With r2SCAN, we obtain for an O atom (bonded to 1 In, 1 Ga and 2 Zn; 3.02 Å from the defect) at an O vacancy (charge 0; the missing O was bonded to 1 In and 3 Zn; nearest metals In at 1.6 Å, Zn at 1.8 Å, Zn at 2.2 Å, Zn at 2.6 Å and In at 3.2 Å) in a-InGaZnO4 (remark: not checked against measurements; a learned potential made the glass; with the core hole its sign may differ) an O 1s binding energy shift in the initial-state approximation, relative to the O mean in the pristine film of 0.16 eV and an O 1s binding energy shift in the initial-state approximation, relative to the same atom without the defect of 0.15 eV.

Calculations on an O atom (bonded to 3 Ga; 3.90 Å from the defect) at interstitial H (charge +1; as a hydroxyl; nearest metals Ga at 2.5 Å, Zn at 2.6 Å, Ga at 2.8 Å, Ga at 3.4 Å and Zn at 3.5 Å) in amorphous Ga-Zn oxide (Ga:Zn = 5:1) with r2SCAN (remark: not checked against measurements; a learned potential made the glass; includes a lasting rearrangement of the glass; without the cell's charged background, about 0.2 eV higher per unit of positive charge; with the core hole its sign may differ) yield an O 1s binding energy shift in the initial-state approximation, relative to the O mean in the pristine film of -0.18 eV and an O 1s binding energy shift in the initial-state approximation, relative to the same atom without the defect of 0.05 eV.

Calculations on an O atom (bonded to 1 Ga and 3 Zn; 3.88 Å from the defect) at an O vacancy holding one H (charge +1; as H on metal; the missing O was bonded to 1 In, 1 Ga and 2 Zn; nearest metals Ga at 1.8 Å, Zn at 2.0 Å, In at 2.1 Å, Zn at 2.7 Å and Zn at 3.0 Å) in a-InGaZnO (In:Ga:Zn = 5:1:6) with r2SCAN (remark: not checked against measurements; a learned potential made the glass; without the cell's charged background, about 0.2 eV higher per unit of positive charge; with the core hole its sign may differ) yield an O 1s binding energy shift in the initial-state approximation, relative to the O mean in the pristine film of 0.37 eV and an O 1s binding energy shift in the initial-state approximation, relative to the same atom without the defect of 0.09 eV.

With r2SCAN, we obtain for an O atom (bonded to 1 Ga and 3 Zn; 3.28 Å from the defect) at interstitial H (charge -1; as a hydroxyl; nearest metals Ga at 2.3 Å, Zn at 2.4 Å, Zn at 2.7 Å, Zn at 2.8 Å and In at 3.0 Å) in amorphous In-Ga-Zn oxide (In:Ga:Zn = 1:3:6) (remark: not checked against measurements; a learned potential made the glass; metals trap two of the electrons, and in HSE06 such forms are almost never as stable as charge +1; without the cell's charged background, about 0.2 eV higher per unit of positive charge; with the core hole its sign may differ) an O 1s binding energy shift in the initial-state approximation, relative to the O mean in the pristine film of 0.66 eV and an O 1s binding energy shift in the initial-state approximation, relative to the same atom without the defect of 0.29 eV.

Calculations on an O atom (bonded to 4 In; 3.87 Å from the defect) at an O vacancy (charge 0; the missing O was bonded to 3 In and 1 Ga; nearest metals In at 2.1 Å, In at 2.1 Å, Ga at 2.2 Å, In at 2.4 Å and In at 2.6 Å) in a-InGaZnO (In:Ga:Zn = 3:1:1) with r2SCAN (remark: not checked against measurements; a learned potential made the glass; it may ionize in a larger cell; with the core hole its sign may differ) yield an O 1s binding energy shift in the initial-state approximation, relative to the O mean in the pristine film of 0.04 eV and an O 1s binding energy shift in the initial-state approximation, relative to the same atom without the defect of 0.01 eV.

With r2SCAN, we obtain for an O atom (bonded to 1 Ga and 3 Zn; to 1 Ga and 2 Zn without the defect; 2.82 Å from the defect) at an O vacancy holding two H (charge 0; as two H on metals; the missing O was bonded to 2 In, 1 Ga and 1 Zn; nearest metals In at 2.1 Å, In at 2.1 Å, Ga at 2.3 Å, Zn at 2.8 Å and Ga at 3.3 Å) in a-InGaZnO (In:Ga:Zn = 3:1:2) (remark: not checked against measurements; a learned potential made the glass; includes a lasting rearrangement of the glass; with the core hole its sign may differ) an O 1s binding energy shift in the initial-state approximation, relative to the O mean in the pristine film of 0.23 eV and an O 1s binding energy shift in the initial-state approximation, relative to the same atom without the defect of 0.51 eV.

With r2SCAN, we obtain for an O atom (bonded to 1 In and 3 Zn; 2.55 Å from the defect) at an O vacancy holding two H (charge 0; as two H on metals; the missing O was bonded to 2 In and 2 Zn; nearest metals Zn at 2.1 Å, Zn at 2.2 Å, In at 2.2 Å, In at 2.5 Å and Zn at 3.5 Å) in a-InGaZnO (In:Ga:Zn = 1:1:2) (remark: not checked against measurements; a learned potential made the glass; with the core hole its sign may differ) an O 1s binding energy shift in the initial-state approximation, relative to the O mean in the pristine film of 0.09 eV and an O 1s binding energy shift in the initial-state approximation, relative to the same atom without the defect of 0.26 eV.

With r2SCAN, we obtain for an O atom (bonded to 2 In and 2 Zn; 2.88 Å from the defect) at an O vacancy holding one H (charge -1; as H on metal; the missing O was bonded to 3 In; nearest metals In at 2.1 Å, In at 2.1 Å, In at 2.3 Å, In at 3.5 Å and Zn at 3.5 Å) in amorphous In-Zn oxide (In:Zn = 1:5) (remark: not checked against measurements; a learned potential made the glass; it may ionize in a larger cell; metals trap two of the electrons, and in HSE06 such forms are almost never as stable as charge +1; without the cell's charged background, about 0.2 eV higher per unit of positive charge; with the core hole its sign may differ) an O 1s binding energy shift in the initial-state approximation, relative to the O mean in the pristine film of 0.02 eV and an O 1s binding energy shift in the initial-state approximation, relative to the same atom without the defect of 0.03 eV.

Calculations on an O atom (bonded to 1 In and 2 Ga; 3.21 Å from the defect) at an O vacancy (charge 0; the missing O was bonded to 1 In and 2 Ga; nearest metals Ga at 1.3 Å, Ga at 1.7 Å, In at 2.5 Å, Ga at 3.1 Å and Ga at 3.4 Å) in a-InGaZnO (In:Ga:Zn = 1:4:1) with r2SCAN (remark: not checked against measurements; a learned potential made the glass; with the core hole its sign may differ) yield an O 1s binding energy shift in the initial-state approximation, relative to the O mean in the pristine film of 0.09 eV and an O 1s binding energy shift in the initial-state approximation, relative to the same atom without the defect of -0.10 eV.

With r2SCAN, we obtain for an O atom (bonded to 2 Ga and 2 Zn; 3.79 Å from the defect) at an O vacancy (charge +2; the missing O was bonded to 2 In and 2 Zn; nearest metals Zn at 2.2 Å, Zn at 2.4 Å, In at 2.5 Å, In at 2.7 Å and Ga at 2.9 Å) in amorphous In-Ga-Zn oxide (In:Ga:Zn = 2:1:1) (remark: not checked against measurements; a learned potential made the glass; includes a lasting rearrangement of the glass; without the cell's charged background, about 0.2 eV higher per unit of positive charge; with the core hole its sign may differ) an O 1s binding energy shift in the initial-state approximation, relative to the O mean in the pristine film of 0.64 eV and an O 1s binding energy shift in the initial-state approximation, relative to the same atom without the defect of 0.25 eV.

Calculations on an O atom (bonded to 2 In and 1 Ga; to 1 In and 2 Ga without the defect; 3.83 Å from the defect) at an O vacancy (charge 0; the missing O was bonded to 1 In and 2 Ga; nearest metals Ga at 1.7 Å, Ga at 1.7 Å, In at 2.5 Å, In at 2.9 Å and Ga at 3.2 Å) in amorphous InGaO_x (In/Ga = 1/1) with r2SCAN (remark: not checked against measurements; a learned potential made the glass; with the core hole its sign may differ) yield an O 1s binding energy shift in the initial-state approximation, relative to the O mean in the pristine film of -0.02 eV and an O 1s binding energy shift in the initial-state approximation, relative to the same atom without the defect of -0.12 eV.

With r2SCAN, we obtain for an O atom (bonded to 3 In; to 4 In without the defect; 3.20 Å from the defect) at interstitial H (charge -1; as H on metal; nearest metals In at 1.9 Å, In at 2.0 Å, In at 2.7 Å, In at 2.9 Å and In at 3.4 Å) in amorphous InZnO_x (In/Zn = 5/1) (remark: not checked against measurements; a learned potential made the glass; usually not the lowest form at this charge; includes a lasting rearrangement of the glass; without the cell's charged background, about 0.2 eV higher per unit of positive charge; with the core hole its sign may differ) an O 1s binding energy shift in the initial-state approximation, relative to the O mean in the pristine film of 0.47 eV and an O 1s binding energy shift in the initial-state approximation, relative to the same atom without the defect of 0.08 eV.

With r2SCAN, we obtain for an O atom (bonded to 1 In and 3 Zn; 3.61 Å from the defect) at an O vacancy holding two H (charge +2; as one H on metal and a hydroxyl; the missing O was bonded to 2 In and 2 Zn; nearest metals In at 2.0 Å, Zn at 2.1 Å, In at 2.7 Å, Zn at 3.3 Å and Zn at 3.4 Å) in amorphous InZnO_x (In/Zn = 2/1) (remark: not checked against measurements; a learned potential made the glass; without the cell's charged background, about 0.2 eV higher per unit of positive charge; with the core hole its sign may differ) an O 1s binding energy shift in the initial-state approximation, relative to the O mean in the pristine film of 0.07 eV and an O 1s binding energy shift in the initial-state approximation, relative to the same atom without the defect of 0.00 eV.

Calculations on an O atom (bonded to 1 In and 2 Zn; 1.62 Å from the defect) at interstitial H (charge +1; as a hydroxyl; nearest metals Zn at 2.4 Å, Ga at 2.4 Å, In at 2.7 Å, Zn at 3.1 Å and In at 3.1 Å) in a-InGaZnO (In:Ga:Zn = 1:3:2) with r2SCAN (remark: not checked against measurements; a learned potential made the glass; without the cell's charged background, about 0.2 eV higher per unit of positive charge; with the core hole its sign may differ) yield an O 1s binding energy shift in the initial-state approximation, relative to the O mean in the pristine film of 0.43 eV and an O 1s binding energy shift in the initial-state approximation, relative to the same atom without the defect of 0.80 eV.

Calculations on an O atom (bonded to 2 In and 2 Ga; 3.52 Å from the defect) at an O vacancy holding two H (charge +2; as one H on metal and a hydroxyl; the missing O was bonded to 3 In and 1 Zn; nearest metals In at 2.0 Å, Zn at 2.1 Å, In at 2.3 Å, In at 2.7 Å and Ga at 3.1 Å) in amorphous In-Ga-Zn oxide (In:Ga:Zn = 4:2:3) with r2SCAN (remark: not checked against measurements; a learned potential made the glass; without the cell's charged background, about 0.2 eV higher per unit of positive charge; with the core hole its sign may differ) yield an O 1s binding energy shift in the initial-state approximation, relative to the O mean in the pristine film of 0.90 eV and an O 1s binding energy shift in the initial-state approximation, relative to the same atom without the defect of 0.08 eV.

With r2SCAN, we obtain for an O atom (bonded to 2 Ga and 2 Zn; 2.98 Å from the defect) at an O vacancy holding one H (charge -1; as H on metal; the missing O was bonded to 3 In and 1 Ga; nearest metals Ga at 1.6 Å, In at 2.2 Å, In at 2.4 Å, In at 2.5 Å and Ga at 3.4 Å) in amorphous In-Ga-Zn oxide (In:Ga:Zn = 2:1:2) (remark: not checked against measurements; a learned potential made the glass; the structure isn't a minimum in HSE06; it may ionize in a larger cell; metals trap two of the electrons, and in HSE06 such forms are almost never as stable as charge +1; without the cell's charged background, about 0.2 eV higher per unit of positive charge; with the core hole its sign may differ) an O 1s binding energy shift in the initial-state approximation, relative to the O mean in the pristine film of 0.26 eV and an O 1s binding energy shift in the initial-state approximation, relative to the same atom without the defect of -0.18 eV.

With r2SCAN, we obtain for an O atom (bonded to 2 In and 1 Ga; 2.61 Å from the defect) at an O vacancy (charge +2; the missing O was bonded to 3 In and 1 Ga; nearest metals In at 2.1 Å, In at 2.5 Å, In at 2.5 Å, Ga at 2.8 Å and Ga at 3.7 Å) in amorphous In-Ga-Zn oxide (In:Ga:Zn = 3:2:1) (remark: not checked against measurements; a learned potential made the glass; without the cell's charged background, about 0.2 eV higher per unit of positive charge; with the core hole its sign may differ) an O 1s binding energy shift in the initial-state approximation, relative to the O mean in the pristine film of -0.01 eV and an O 1s binding energy shift in the initial-state approximation, relative to the same atom without the defect of 0.05 eV.

Calculations on an O atom (bonded to 2 Ga and 1 Zn; 2.28 Å from the defect) at an O vacancy (charge +2; the missing O was bonded to 2 Ga and 2 Zn; nearest metals Ga at 2.1 Å, Zn at 2.4 Å, Zn at 2.8 Å, Ga at 3.0 Å and Zn at 3.4 Å) in amorphous GaZnO_x (Ga/Zn = 1/2) with r2SCAN (remark: not checked against measurements; a learned potential made the glass; includes a lasting rearrangement of the glass; without the cell's charged background, about 0.2 eV higher per unit of positive charge; with the core hole its sign may differ) yield an O 1s binding energy shift in the initial-state approximation, relative to the O mean in the pristine film of 0.45 eV and an O 1s binding energy shift in the initial-state approximation, relative to the same atom without the defect of 0.15 eV.

With r2SCAN, we obtain for an O atom (bonded to 1 Ga and 2 Zn; 1.73 Å from the defect) at interstitial H (charge -1; as a hydroxyl; nearest metals Zn at 2.5 Å, Zn at 2.5 Å, Zn at 2.5 Å, Zn at 2.6 Å and Zn at 3.1 Å) in amorphous In-Ga-Zn oxide (In:Ga:Zn = 1:1:4) (remark: not checked against measurements; a learned potential made the glass; metals trap two of the electrons, and in HSE06 such forms are almost never as stable as charge +1; without the cell's charged background, about 0.2 eV higher per unit of positive charge; with the core hole its sign may differ) an O 1s binding energy shift in the initial-state approximation, relative to the O mean in the pristine film of -0.26 eV and an O 1s binding energy shift in the initial-state approximation, relative to the same atom without the defect of -0.29 eV.

Calculations on an O atom (bonded to 3 Ga; 2.81 Å from the defect) at an O vacancy holding one H (charge +1; as H on metal; the missing O was bonded to 3 Ga; nearest metals Ga at 1.7 Å, Ga at 1.8 Å, Ga at 2.4 Å, Ga at 3.0 Å and Ga at 3.1 Å) in a-Ga2O3 with r2SCAN (remark: not checked against measurements; a learned potential made the glass; includes a lasting rearrangement of the glass; without the cell's charged background, about 0.2 eV higher per unit of positive charge; with the core hole its sign may differ) yield an O 1s binding energy shift in the initial-state approximation, relative to the O mean in the pristine film of 0.24 eV and an O 1s binding energy shift in the initial-state approximation, relative to the same atom without the defect of 0.26 eV.

Calculations on an O atom (bonded to 1 In and 3 Zn; 2.50 Å from the defect) at an O vacancy holding one H (charge -1; as H on metal; the missing O was bonded to 1 In and 3 Zn; nearest metals Zn at 1.5 Å, Zn at 1.8 Å, In at 2.0 Å, Zn at 2.5 Å and Zn at 3.1 Å) in amorphous InZnO_x (In/Zn = 1/3) with r2SCAN (remark: not checked against measurements; a learned potential made the glass; it may ionize in a larger cell; metals trap two of the electrons, and in HSE06 such forms are almost never as stable as charge +1; without the cell's charged background, about 0.2 eV higher per unit of positive charge; with the core hole its sign may differ) yield an O 1s binding energy shift in the initial-state approximation, relative to the O mean in the pristine film of -0.14 eV and an O 1s binding energy shift in the initial-state approximation, relative to the same atom without the defect of -0.07 eV.

Calculations on an O atom (bonded to 4 In; 2.51 Å from the defect) at an O vacancy holding two H (charge 0; as two H on metals; the missing O was bonded to 2 In and 2 Ga; nearest metals Ga at 2.1 Å, In at 2.1 Å, Ga at 2.2 Å, In at 2.5 Å and Ga at 3.3 Å) in amorphous InGaO_x (In/Ga = 3/1) with r2SCAN (remark: not checked against measurements; a learned potential made the glass; with the core hole its sign may differ) yield an O 1s binding energy shift in the initial-state approximation, relative to the O mean in the pristine film of 0.06 eV and an O 1s binding energy shift in the initial-state approximation, relative to the same atom without the defect of -0.05 eV.

Calculations on an O atom (bonded to 1 In, 1 Ga and 1 Zn; 2.88 Å from the defect) at an O vacancy holding two H (charge +2; as one H on metal and a hydroxyl; the missing O was bonded to 1 In, 2 Ga and 1 Zn; nearest metals Ga at 1.7 Å, Ga at 2.2 Å, In at 2.4 Å, Zn at 2.5 Å and Zn at 3.6 Å) in a-InGaZnO (In:Ga:Zn = 1:2:1) with r2SCAN (remark: not checked against measurements; a learned potential made the glass; without the cell's charged background, about 0.2 eV higher per unit of positive charge; with the core hole its sign may differ) yield an O 1s binding energy shift in the initial-state approximation, relative to the O mean in the pristine film of -0.56 eV and an O 1s binding energy shift in the initial-state approximation, relative to the same atom without the defect of -0.11 eV.